First-principles data

Calculations on the reaction O-[C4H12NSi]* + HfCp2Cl2 → O-Hf(C5H5)2Cl* + [C4H12NSi]Cl (HfCp2Cl2 = dichlorobis(cyclopentadienyl)hafnium) at a full inhibitor layer of bis(dimethylamino)dimethylsilane (bound by SiMe2(NMe2)2 + H* → SiC4H12N* + C2H7N; 2.1 per nm²) on OH-terminated amorphous SiO2 (4.1 OH nm⁻²) (supercell area of 1.45 nm²) with rev-vdW-DF2//r2SCAN+rVV10 (remark: not checked against measurements; one patch of a glass that a learned potential made; the slab has a lower form) yield a reaction energy from the separated reactants to the adsorbed products of 1.19 eV and a reaction energy including product desorption, relative to the separated reactants of 0.39 eV.
With RPBE//rev-vdW-DF2, we obtain for the reaction chd* → cyclo[CH2CHCHCHCHCH]* + H* on Al-terminated Al3Ti(110) (chd: 1,3-cyclohexadiene) (remark: not checked against measurements) an energy of reaction with all species adsorbed separately of 0.23 eV.
With r2SCAN+rVV10, we obtain for the etch step *RuCl2 + *Cl → RuCl3(g) (the Ru is an adatom, and takes Cl from the terrace) on Ru(0001) + 4.0 Cl nm⁻² (terrace) (cell area 1.01 nm²) (remark: not checked against measurements; other bonds change too; the open-shell product is less sure) an energy of reaction with the products at infinite separation of 5.99 eV and a desorption energy of the product molecule of 5.60 eV.
With RPBE//r2SCAN+rVV10, we obtain for the reaction SiH2(g) → SiH2* (addition to dangling bonds; the Si atom bridges the two sites) at two neighbouring rebonded atoms at a step's foot (bare Si and bare Si) on Si(001)-(2×1) with SB steps having rebonded edges and H passivation away from the reaction site (surface supercell of 4.73 nm²) (remark: not checked against measurements; a structure isn't fully relaxed) an energy of the product relative to the separated reactants of -3.57 eV.
Calculations on the reaction O-[C3H9Si]* + HfCl4 → O-HfCl3* + [C3H9Si]Cl at a full inhibitor layer of (dimethylamino)trimethylsilane (bound by SiMe3(NMe2) + H* → SiC3H9* + C2H7N; 3.4 per nm²), less one molecule per cell, on OH-terminated amorphous InGaZnO4 (6.9 OH nm⁻²) (supercell area of 1.16 nm²) with rev-vdW-DF2//r2SCAN+rVV10 (remark: not checked against measurements; includes a rearrangement of the surface; one patch of a glass that a learned potential made; the slab has a lower form) yield a reaction energy including product desorption, relative to the separated reactants of -0.53 eV.
With r2SCAN+rVV10//rev-vdW-DF2, we obtain for opening of the adsorbed cyclo[CCCHCHCH] ring into CHCHCHCC* on Si-terminated CoSi2(111) (remark: not checked against measurements) an energy of reaction with all species adsorbed separately of 0.57 eV.
Calculations on breakdown of CHC(C)C already adsorbed on nickel (111) into CCC* and CH* with RPBE//rev-vdW-DF2 (remark: not checked against measurements) yield an energy of reaction with all species adsorbed separately of -0.44 eV.
With rev-vdW-DF2, we obtain for CH2CC* dissociation to CHCC* + H* at the (211) surface of rhodium (remark: not checked against measurements) an energy of reaction with all species adsorbed separately of 0.30 eV.
With r2SCAN+rVV10//rev-vdW-DF2, we obtain for MoO2I* dissociation to MoOI* + O* over the hexagonal MoSi2(10-11) surface with Si termination (remark: this method puts whole depositions too far uphill) an energy of reaction with all species adsorbed separately of -0.05 eV.
With PBE0-D3(BJ) on r2SCAN+rVV10 geometries, we obtain for the reaction Si-N + HF → Si-F + H-N of one molecule with one Si-N bond in Si4O5N2 (amorphous) (one bond selected for low E_TS, r = 1.62 Å, CN(attacked Si) = 4 N, CN(leaving N) = 2 Si, θ(Si–N–Si) = 142°) (remark: the same calculation in r2SCAN+rVV10 missed its lab check on reaction energies; a learned potential made the glass; the attacked bond doesn't fully break) a product-state energy with the free molecule plus empty glass as the zero of energy (negative = more stable) of -1.50 eV.
With optB88-vdW//rev-vdW-DF2, we obtain for the reaction AlH(N(CH3)2)2* → Al(N(CH3)2)2* + H* on Al/Sc-terminated Al3Sc(111) (remark: this method puts whole depositions too far uphill) an energy of reaction with all species adsorbed separately of -0.07 eV.
Calculations on the Co(C2H5)Cl + H → CoCl + C2H6 reaction with all species adsorbed on Co(0001) with optB88-vdW//rev-vdW-DF2 (remark: this method puts whole depositions too far uphill) yield an energy of reaction with all species adsorbed separately of 0.07 eV.
Calculations on the surface step MoO(OH)* + H* ⟶ MoO* + H2O* on Mo3Si(110) terminated by Si with rev-vdW-DF2 (remark: this method puts whole depositions too far uphill) yield an energy of reaction with all species adsorbed separately of 0.76 eV.
Calculations on the etch step *MgF + HF(g) → *MgF-F + H (on 1 O) (HF splitting its H-F bond; once the site has reacted with 1 HF) on bare (100)-oriented MgO substrate (in-plane cell area of 1.41 nm²) with rev-vdW-DF2//r2SCAN+rVV10 (remark: not checked against measurements; other bonds change too; the product isn't quite the equation's) yield an E(product) − E(separated reactants) of -0.87 eV.
With optB88-vdW//r2SCAN+rVV10, we obtain for the reaction [C4H9S]* + MoCl5 → Cl* + [C4H9S]MoCl4 at a full inhibitor layer of butanethiol (bound by BuSH + OH* → C4H9S* + H2O; 4.1 per nm²), less one molecule per cell, on amorphous MoO3 with an OH density of 4.1 nm⁻², as a model of native Mo oxide (supercell area of 1.46 nm²) (remark: not checked against measurements; a structure isn't fully relaxed; one patch of a glass that a learned potential made; other bonds change too) a reaction energy from the separated reactants to the adsorbed products of -0.64 eV.
With rev-vdW-DF2//r2SCAN+rVV10, we obtain for the reaction N-H* + Hf(MeCp)2Me2 → N-Hf(MeCp)Me2* + MeCpH (Hf(MeCp)2Me2 = dimethylbis(methylcyclopentadienyl)hafnium) on amorphous Si3N4 with 4.3 NH2 and 4.3 NH per nm² (2.33 nm² cell) (remark: not checked against measurements; its edge-sharing tetrahedra may be unusually reactive; one patch of a glass that a learned potential made; the slab has a lower form) a reaction energy from the separated reactants to the adsorbed products of -0.13 eV, a reaction energy including product desorption, relative to the separated reactants of 0.35 eV and a desorption energy E_des of the gas-phase product of 0.48 eV.